First-principles data

r2SCAN+rVV10 predicts that a single Ni atom adsorbed on W(100) (remark: this method missed its lab check on barriers; the slab's magnetism may be an artefact) has a barrier for exchange with a surface atom of 1.572 eV.